First-principles data

1. ordered Ba1.5Sr0.5Ir (P-3m1): r²SCAN net magnetic moment μ 0.00 Bohr magnetons per atom
2. SrTa2Cl12 (I4_122), spin polarisation off: r²SCAN+rVV10 modulus of rigidity (G) 6 GPa, elastic modulus (E) 15.7 GPa
3. InTiTaO6 (P4_2nm): HSE enthalpy of formation -2.65 eV per atom
4. Mg2PI (R-3m): r²SCAN lightest principal electron mass 0.33 m0, electron effective mass in the heaviest direction 7.37 m0, electron DOS mass 2.49 m0, energy separation to the next conduction band at the CBM 0.09 eV, minimum CB to CB+1 separation ΔE_min around the CBM 0.04 eV, hole effective mass in the lightest direction 0.56 m0
5. Tc2Os7C (P6_3/mmc): r²SCAN density 19.40 g/cm³, energy relative to competing phases 91 meV atom⁻¹, E_coh 7.67 eV per atom, electronic density of states at the Fermi level N(E_F) 0.57 per eV per atom
6. Ca3Ru(CN)4 (P1): r²SCAN+rVV10 enthalpy of formation -0.56 eV per atom
7. CaZn (Cmcm): r²SCAN α_sol (flat surface) 25 %, plasmonic quality factor −ε_1/ε_2 at 555 nm 1.45, 555 nm reflectivity 71 %, visible light transmittance of a film 10 nm thick 48 %, reflectance contrast between polarisations at 555 nm 17 points, ratio of the two largest principal plasma energies (smaller/larger) 0.81
8. Na2ZnTiO4 (P2/c): DD-r²SCANH with spin-orbit coupling calculated E_gap 5.70 eV